DFT results

formula, symmetry, system, functional, remark, result
gas-phase reaction Ru(C2H5)Cp(CO)2 + Si(OH)4 → Ru(OSi(OH)3)(C2H5)(CO)2 + CpH, -, "second reactant: a molecular model of a silanol, in a model with no Si-H; surface modeled: silica", PW6B95-D3(BJ)//ωB97X-D3(BJ), "not checked against measurements; the saddle lies below the separated products; another of the model's groups binds in the highest saddle, which may lie too low; part of the path wasn't followed, so the barrier may be higher", "activation enthalpy at 298 K (from separated reactants, singlet path) 117.0 kJ/mol"
the gas-phase dissociative electron attachment e⁻ + TaCl3(NEtMe) → TaCl3⁻ + NEtMe, -, -, ωB97M-V//ωB97X-D3(BJ), not checked against measurements; a ground state's spin is unsure, thermochemical threshold energy at 0 K 2.46 eV
MnP-type NiSi(010) / 4 atomic planes of hcp Ti(0001) / MnP-type NiSi(010) junction, -, "listed from the bottom up, matched at 1:4:1 surface cells, strained by up to 3.4%, each crystal's close-packed rows turned from the last one's by 13° then 13°", DFT (r2SCAN), an idealized interface; a layer is distorted or partly rebuilt, interlayer spacing (between the Ti and the upper NiSi) 1.85 Å; shortest Ti-Si distance (between the Ti and the upper NiSi) 2.45 Å; shortest Ti-Ni distance (between the Ti and the upper NiSi) 2.45 Å
reaction MoHCp(CO)3* + O* → MoH(cyclo[CCHCHCHCH])(CO)3* + OH* on Mo(110), -, -, harmonic transition-state theory on r²SCAN+rVV10//rev-vdW-DF2, the same calculation in rev-vdW-DF2 missed its lab check on barriers; a much lower path may exist, "log10 of the forward rate constant in s⁻¹ (200 °C, per site at unit coverages) -18.3; log10 of the forward rate constant in s⁻¹ (300 °C, per site at unit coverages) -12.7; log10 of the forward rate constant in s⁻¹ (400 °C, per site at unit coverages) -8.7; log10 of the backward rate constant in s⁻¹ (300 °C, per site at unit coverages) -5.4"
RuAl, Pm-3m, Cl on Ru's site, DFT (r2SCAN), -, relaxation volume (216-site supercell) 8.2 Å³; distance from the defect atom to the nearest Al atom 2.36 Å; displacement of the Cl defect atom from the center of its site 0.55 Å; Bader charge of the Cl defect atom -0.89 e
the reaction MoF5* + H* → MoF4* + HF* on Si-terminated hexagonal MoSi2(10-11), -, -, harmonic transition-state theory on RPBE//rev-vdW-DF2, the surface itself rearranges, "log10 of the forward rate constant in s⁻¹ (200 °C, per site at unit coverages) -2.4; log10 of the forward rate constant in s⁻¹ (300 °C, per site at unit coverages) 0.4; log10 of the forward rate constant in s⁻¹ (400 °C, per site at unit coverages) 2.5; log10 of the backward rate constant in s⁻¹ (300 °C, per site at unit coverages) 4.7"
the gas-phase protolysis Ir(CH2CHCH2)(CO)3 + N2H4 → Ir(NH2NH)(CO)3 + CH3CHCH2, -, -, PW6B95-D3(BJ)//ωB97X-D3(BJ), the same calculation in ωB97M-V missed its lab check on activation energies, "activation enthalpy at 298 K (from separated reactants, singlet path) 67.1 kJ/mol"
HN(CH3)2* dissociation to CH3NHCH2* + H* at the (0001) surface of cobalt, -, -, harmonic transition-state theory on RPBE//rev-vdW-DF2, -, "log10 of the forward rate constant in s⁻¹ (200 °C) 2.5; log10 of the forward rate constant in s⁻¹ (300 °C) 4.2; log10 of the forward rate constant in s⁻¹ (400 °C) 5.5; log10 of the backward rate constant in s⁻¹ (300 °C, per site at unit coverages) 5.9; log10 of the reaction probability per collision from the gas (300 °C) -11.5"